Computed values

compound, system, method, remark, result
"NiSi2/HfO2/NiSi2 capacitor (polar Pca2_1 (001) film, (110) electrodes, short-circuited)", "8 cation planes thick, fluorite-type NiSi2 strained to fit the film, abrupt single-domain model, polarization counted from cubic fluorite, polarized from bottom to top, with one O moved from the film's outermost layer into the electrode at the bottom interface, one per 79 Å², neutral cell, planes counted from the interface that the polarization points away from", r²SCAN+rVV10, not checked against measurements, DOS(E_F) of cation plane 1 0.042 per eV per cation; DOS(E_F) of cation plane 2 0.0015 per eV per cation; DOS(E_F) of cation plane 3 0.00011 per eV per cation; DOS(E_F) of cation plane 4 7.6e-06 per eV per cation; DOS(E_F) of cation plane 5 2e-05 per eV per cation; DOS(E_F) of cation plane 6 0.00026 per eV per cation
t-phase (P42/nmc) Hf0.5Zr0.5O2(100) capacitor with shorted top and bottom Ni(001) electrodes, "8 cation planes thick, ordered alloy, clamped to the polar phase's lattice, pseudocubic indices, fourfold axis in the plane along the polar phase's long axis, fcc Ni strained to fit the film, abrupt single-domain model, planes counted from an interface, mean of both sides", r²SCAN+rVV10, not checked against measurements, DOS(E_F) of cation plane 1 0.078 per eV per cation; DOS(E_F) of cation plane 2 0.0057 per eV per cation; DOS(E_F) of cation plane 3 0.00060 per eV per cation; DOS(E_F) of cation plane 4 7.8e-05 per eV per cation
polar Pca2_1 Hf0.5Zr0.5O2(001) slab between the Ta faces of two TaC(111) electrodes shorted together, "8 cation planes thick, ordered alloy, rock-salt TaC strained to fit the film, abrupt single-domain model, polarization counted from cubic fluorite, polarized from bottom to top, with one O moved from the film's outermost layer into the electrode at the bottom interface, one per 79 Å², neutral cell, planes counted from the interface that the polarization points away from", r²SCAN+rVV10, not checked against measurements, DOS(E_F) of cation plane 1 0.24 per eV per cation; DOS(E_F) of cation plane 2 0.016 per eV per cation; DOS(E_F) of cation plane 3 0.00091 per eV per cation; DOS(E_F) of cation plane 4 7.7e-05 per eV per cation; DOS(E_F) of cation plane 5 6.2e-05 per eV per cation; DOS(E_F) of cation plane 6 0.00088 per eV per cation
a shorted capacitor of polar (Pca21) Hf0.5Zr0.5O2 (001) between Si-ended CoSi2(001) electrodes, "8 cation planes thick, ordered alloy, fluorite-type CoSi2 strained to fit the film, abrupt single-domain model, polarization counted from cubic fluorite, with 1/2 H added for each outermost cation at its top interface, polarized away from the top interface, planes counted from the interface that the polarization points away from", r²SCAN+rVV10, not checked against measurements; the electrode is strained by up to 5.1%, DOS(E_F) of cation plane 1 0.021 per eV per cation; DOS(E_F) of cation plane 2 0.0011 per eV per cation; DOS(E_F) of cation plane 3 5.6e-05 per eV per cation; DOS(E_F) of cation plane 4 6.2e-06 per eV per cation; DOS(E_F) of cation plane 5 3.2e-05 per eV per cation; DOS(E_F) of cation plane 6 0.00045 per eV per cation
metal-ferroelectric-metal stack of (111)-oriented Pca2_1 Hf0.5Zr0.5O2 and Pt(111) electrodes at zero bias, "6 cation planes thick, ordered alloy, fcc Pt strained to fit the film, abrupt single-domain model, polarization counted from cubic fluorite, with Nb in place of all the outermost cations and 1/2 O added for each outermost cation at its top interface, polarized away from the top interface, planes counted from the interface that the polarization points away from", r²SCAN+rVV10, not checked against measurements; an electrode reconstructed, DOS(E_F) of cation plane 1 0.054 per eV per cation; DOS(E_F) of cation plane 2 0.0018 per eV per cation; DOS(E_F) of cation plane 3 8.8e-05 per eV per cation; DOS(E_F) of cation plane 4 0.00016 per eV per cation; DOS(E_F) of cation plane 5 0.0032 per eV per cation; DOS(E_F) of cation plane 6 0.044 per eV per cation